Relaxed structures from a DFT study of CH3OH adsorbed on Al-terminated Ni2Al3(10-11)

They can include metastable forms and reference structures, such as a clean host or a free molecule. Learned potentials proposed many of the starting structures, and made any amorphous part.

A slab (Al60CH4Ni30O), relaxed in rev-vdW-DF2 with the first 50 atoms held:
96
Lattice="11.7163 0 0 -5.5533 10.3166 0 0 0 25" pbc="T T F"
Al 5.361 1.13 6
Al 1.908 3.193 6
Al -1.546 5.256 6
Al 6.716 7.32 6
Al 3.262 9.383 6
Al 2.685 0.572 6.107
Al 8.154 1.882 6.054
Al -0.769 2.635 6.107
Al 4.7 3.946 6.054
Al 7.493 4.698 6.107
Al 1.246 6.009 6.054
Al 4.039 6.762 6.107
Al -2.208 8.072 6.054
Al 0.585 8.825 6.107
Al 6.055 10.136 6.054
Ni 9.837 0.777 7.418
Ni 6.383 2.841 7.418
Ni 2.929 4.904 7.418
Ni -0.524 6.967 7.418
Ni -3.978 9.031 7.418
Ni 7.162 0.221 7.528
Ni 3.708 2.284 7.528
Ni 0.254 4.348 7.528
Ni -3.2 6.411 7.528
Ni 5.063 8.474 7.528
Al 2.598 0.427 8.839
Al -0.856 2.49 8.839
Al 7.407 4.553 8.839
Al 3.953 6.617 8.839
Al 0.499 8.68 8.839
Al 5.391 1.179 8.892
Al 8.184 1.932 8.946
Al 1.937 3.243 8.892
Al 4.73 3.995 8.946
Al -1.517 5.306 8.892
Al 1.276 6.059 8.946
Al 6.746 7.369 8.892
Al -2.178 8.122 8.946
Al 3.292 9.433 8.892
Al 6.085 10.185 8.946
Ni 7.074 0.074 10.257
Ni 3.62 2.138 10.257
Ni 0.166 4.201 10.257
Ni -3.287 6.264 10.257
Ni 4.975 8.328 10.257
Ni 0.945 1.582 10.366
Ni 9.207 3.645 10.366
Ni 5.753 5.708 10.366
Ni 2.299 7.771 10.366
Ni -1.155 9.835 10.366
Al 8.109 1.796 11.642
Al 4.644 3.865 11.637
Al 1.202 5.921 11.64
Al -2.262 7.992 11.646
Al 2.611 0.449 11.719
Al -0.851 2.498 11.698
Al 7.418 4.576 11.709
Al 3.97 6.648 11.729
Al 0.513 8.698 11.71
Al 5.998 10.04 11.67
Al 5.418 1.224 11.763
Al 1.953 3.271 11.792
Al -1.49 5.348 11.769
Al 6.779 7.41 11.757
Al 3.31 9.479 11.765
Ni 0.832 1.395 13.186
Ni 9.09 3.472 13.191
Ni 5.635 5.523 13.193
Ni 2.189 7.577 13.2
Ni -1.25 9.654 13.188
Ni 9.908 0.85 13.278
Ni 6.448 2.923 13.263
Ni 2.972 4.973 13.279
Ni -0.481 7.059 13.274
Ni -3.954 9.129 13.281
Al 8.008 1.59 14.408
Al -0.724 2.747 14.423
Al 4.541 3.652 14.405
Al 1.059 5.705 14.408
Al 6.66 7.328 14.437
Al -2.389 7.824 14.418
Al 2.752 0.638 14.472
Al 5.374 1.107 14.463
Al 1.902 3.145 14.52
Al 7.52 4.782 14.465
Al -1.591 5.263 14.473
Al 4.056 6.789 14.503
Al 0.648 8.899 14.463
Al 3.297 9.335 14.456
Al 5.936 9.955 14.575
O 0.068 0.168 16.484
H 0.816 0.819 16.477
H 5.509 8.879 17.535
H -4.414 8.958 17.461
C 6.379 9.542 17.584
H -5.329 10.101 18.528

A slab (Al60CH4Ni30O), relaxed in rev-vdW-DF2 with the first 50 atoms held:
96
Lattice="11.7163 0 0 -5.5533 10.3166 0 0 0 25" pbc="T T F"
Al 5.361 1.13 6
Al 1.908 3.193 6
Al -1.546 5.256 6
Al 6.716 7.32 6
Al 3.262 9.383 6
Al 2.685 0.572 6.107
Al 8.154 1.882 6.054
Al -0.769 2.635 6.107
Al 4.7 3.946 6.054
Al 7.493 4.698 6.107
Al 1.246 6.009 6.054
Al 4.039 6.762 6.107
Al -2.208 8.072 6.054
Al 0.585 8.825 6.107
Al 6.055 10.136 6.054
Ni 9.837 0.777 7.418
Ni 6.383 2.841 7.418
Ni 2.929 4.904 7.418
Ni -0.524 6.967 7.418
Ni -3.978 9.031 7.418
Ni 7.162 0.221 7.528
Ni 3.708 2.284 7.528
Ni 0.254 4.348 7.528
Ni -3.2 6.411 7.528
Ni 5.063 8.474 7.528
Al 2.598 0.427 8.839
Al -0.856 2.49 8.839
Al 7.407 4.553 8.839
Al 3.953 6.617 8.839
Al 0.499 8.68 8.839
Al 5.391 1.179 8.892
Al 8.184 1.932 8.946
Al 1.937 3.243 8.892
Al 4.73 3.995 8.946
Al -1.517 5.306 8.892
Al 1.276 6.059 8.946
Al 6.746 7.369 8.892
Al -2.178 8.122 8.946
Al 3.292 9.433 8.892
Al 6.085 10.185 8.946
Ni 7.074 0.074 10.257
Ni 3.62 2.138 10.257
Ni 0.166 4.201 10.257
Ni -3.287 6.264 10.257
Ni 4.975 8.328 10.257
Ni 0.945 1.582 10.366
Ni 9.207 3.645 10.366
Ni 5.753 5.708 10.366
Ni 2.299 7.771 10.366
Ni -1.155 9.835 10.366
Al 8.109 1.797 11.646
Al 4.644 3.864 11.64
Al 1.202 5.921 11.637
Al -2.262 7.992 11.642
Al 2.603 0.434 11.698
Al -0.842 2.511 11.719
Al 7.416 4.574 11.71
Al 3.972 6.647 11.729
Al 0.514 8.7 11.709
Al 5.998 10.041 11.67
Al 5.415 1.223 11.769
Al 1.955 3.27 11.792
Al -1.491 5.351 11.763
Al 6.778 7.407 11.765
Al 3.311 9.482 11.757
Ni 0.834 1.394 13.186
Ni 9.093 3.475 13.188
Ni 5.634 5.518 13.2
Ni 2.192 7.579 13.193
Ni -1.251 9.65 13.191
Ni 9.912 0.846 13.281
Ni 6.444 2.922 13.274
Ni 2.97 4.974 13.279
Ni -0.482 7.063 13.264
Ni -3.948 9.127 13.279
Al 2.762 0.665 14.423
Al 8.021 1.605 14.418
Al 4.522 3.636 14.408
Al 1.064 5.729 14.405
Al -2.396 7.804 14.408
Al 3.296 9.337 14.437
Al 5.389 1.094 14.473
Al -0.742 2.726 14.473
Al 1.868 3.166 14.52
Al 7.529 4.788 14.463
Al -1.572 5.256 14.463
Al 4.055 6.789 14.503
Al 6.657 7.328 14.457
Al 0.647 8.889 14.465
Al 5.952 9.946 14.575
O 0.115 0.142 16.485
H 0.333 1.11 16.475
H 9.974 0.353 17.454
H 5.219 9.062 17.547
C 5.378 10.145 17.585
H 11.414 0.116 18.527

A slab (Al60CH4Ni30O), relaxed in rev-vdW-DF2 with the first 50 atoms held:
96
Lattice="11.7163 0 0 -5.5533 10.3166 0 0 0 25" pbc="T T F"
Al 5.361 1.13 6
Al 1.908 3.193 6
Al -1.546 5.256 6
Al 6.716 7.32 6
Al 3.262 9.383 6
Al 2.685 0.572 6.107
Al 8.154 1.882 6.054
Al -0.769 2.635 6.107
Al 4.7 3.946 6.054
Al 7.493 4.698 6.107
Al 1.246 6.009 6.054
Al 4.039 6.762 6.107
Al -2.208 8.072 6.054
Al 0.585 8.825 6.107
Al 6.055 10.136 6.054
Ni 9.837 0.777 7.418
Ni 6.383 2.841 7.418
Ni 2.929 4.904 7.418
Ni -0.524 6.967 7.418
Ni -3.978 9.031 7.418
Ni 7.162 0.221 7.528
Ni 3.708 2.284 7.528
Ni 0.254 4.348 7.528
Ni -3.2 6.411 7.528
Ni 5.063 8.474 7.528
Al 2.598 0.427 8.839
Al -0.856 2.49 8.839
Al 7.407 4.553 8.839
Al 3.953 6.617 8.839
Al 0.499 8.68 8.839
Al 5.391 1.179 8.892
Al 8.184 1.932 8.946
Al 1.937 3.243 8.892
Al 4.73 3.995 8.946
Al -1.517 5.306 8.892
Al 1.276 6.059 8.946
Al 6.746 7.369 8.892
Al -2.178 8.122 8.946
Al 3.292 9.433 8.892
Al 6.085 10.185 8.946
Ni 7.074 0.074 10.257
Ni 3.62 2.138 10.257
Ni 0.166 4.201 10.257
Ni -3.287 6.264 10.257
Ni 4.975 8.328 10.257
Ni 0.945 1.582 10.366
Ni 9.207 3.645 10.366
Ni 5.753 5.708 10.366
Ni 2.299 7.771 10.366
Ni -1.155 9.835 10.366
Al 8.107 1.794 11.638
Al 4.648 3.864 11.643
Al -2.254 7.987 11.643
Al 6.002 10.053 11.637
Al 2.609 0.447 11.71
Al -0.835 2.524 11.729
Al 7.42 4.574 11.71
Al 1.191 5.917 11.67
Al 3.959 6.627 11.705
Al 0.508 8.696 11.711
Al 5.416 1.219 11.769
Al 1.971 3.285 11.757
Al -1.496 5.354 11.758
Al 6.768 7.411 11.771
Al 3.314 9.467 11.779
Ni 0.826 1.39 13.192
Ni 9.097 3.453 13.183
Ni 5.653 5.521 13.192
Ni 2.19 7.594 13.206
Ni -1.269 9.656 13.195
Ni 9.885 0.858 13.273
Ni 6.426 2.927 13.268
Ni 2.959 5.001 13.293
Ni -0.455 7.036 13.281
Ni -3.92 9.109 13.273
Al 7.983 1.61 14.414
Al 1.857 3.188 14.437
Al 4.517 3.672 14.411
Al -1.53 5.21 14.442
Al 4.114 6.858 14.434
Al -2.352 7.786 14.415
Al 5.882 9.835 14.406
Al 2.719 0.656 14.461
Al 5.338 1.119 14.474
Al -0.747 2.679 14.51
Al 7.549 4.758 14.465
Al 6.735 7.284 14.477
Al 0.617 8.909 14.461
Al 3.238 9.371 14.49
Al 1.145 5.843 14.559
O 1.061 5.939 16.572
H 0.384 5.251 16.774
H 2.882 6.629 17.222
H 2.691 4.842 17.338
C 2.195 5.814 17.479
H 1.836 5.932 18.509

A slab (Al60CH4Ni30O), relaxed in rev-vdW-DF2 with the first 50 atoms held:
96
Lattice="11.7163 0 0 -5.5533 10.3166 0 0 0 25" pbc="T T F"
Al 5.361 1.13 6
Al 1.908 3.193 6
Al -1.546 5.256 6
Al 6.716 7.32 6
Al 3.262 9.383 6
Al 2.685 0.572 6.107
Al 8.154 1.882 6.054
Al -0.769 2.635 6.107
Al 4.7 3.946 6.054
Al 7.493 4.698 6.107
Al 1.246 6.009 6.054
Al 4.039 6.762 6.107
Al -2.208 8.072 6.054
Al 0.585 8.825 6.107
Al 6.055 10.136 6.054
Ni 9.837 0.777 7.418
Ni 6.383 2.841 7.418
Ni 2.929 4.904 7.418
Ni -0.524 6.967 7.418
Ni -3.978 9.031 7.418
Ni 7.162 0.221 7.528
Ni 3.708 2.284 7.528
Ni 0.254 4.348 7.528
Ni -3.2 6.411 7.528
Ni 5.063 8.474 7.528
Al 2.598 0.427 8.839
Al -0.856 2.49 8.839
Al 7.407 4.553 8.839
Al 3.953 6.617 8.839
Al 0.499 8.68 8.839
Al 5.391 1.179 8.892
Al 8.184 1.932 8.946
Al 1.937 3.243 8.892
Al 4.73 3.995 8.946
Al -1.517 5.306 8.892
Al 1.276 6.059 8.946
Al 6.746 7.369 8.892
Al -2.178 8.122 8.946
Al 3.292 9.433 8.892
Al 6.085 10.185 8.946
Ni 7.074 0.074 10.257
Ni 3.62 2.138 10.257
Ni 0.166 4.201 10.257
Ni -3.287 6.264 10.257
Ni 4.975 8.328 10.257
Ni 0.945 1.582 10.366
Ni 9.207 3.645 10.366
Ni 5.753 5.708 10.366
Ni 2.299 7.771 10.366
Ni -1.155 9.835 10.366
Al 8.106 1.804 11.628
Al 4.653 3.861 11.635
Al 1.201 5.925 11.637
Al -2.259 7.987 11.648
Al 6.001 10.055 11.636
Al 2.612 0.448 11.713
Al -0.845 2.523 11.726
Al 7.423 4.578 11.724
Al 3.973 6.642 11.723
Al 0.509 8.699 11.711
Al 5.414 1.213 11.774
Al 1.962 3.28 11.766
Al -1.483 5.348 11.755
Al 6.766 7.418 11.758
Al 3.311 9.473 11.768
Ni 0.83 1.398 13.194
Ni 9.072 3.451 13.238
Ni 5.65 5.506 13.215
Ni 2.192 7.58 13.204
Ni -1.275 9.636 13.22
Ni 9.89 0.848 13.255
Ni 6.422 2.911 13.258
Ni 2.97 4.981 13.257
Ni -0.476 7.054 13.257
Ni -3.927 9.111 13.251
Al 7.954 1.527 14.36
Al 4.509 3.646 14.396
Al -1.553 5.233 14.44
Al 1.075 5.733 14.41
Al 6.696 7.306 14.448
Al -2.392 7.768 14.438
Al 5.905 9.866 14.415
Al 2.708 0.635 14.471
Al 5.323 1.107 14.486
Al -0.748 2.684 14.489
Al 1.871 3.176 14.472
Al 7.484 4.695 14.533
Al 4.077 6.79 14.489
Al 0.642 8.905 14.46
Al 3.288 9.329 14.475
O 7.294 4.63 16.537
H 7.566 5.537 16.808
H 7.456 2.668 17.122
H 8.984 3.613 17.287
C 7.891 3.631 17.417
H 7.617 3.866 18.452
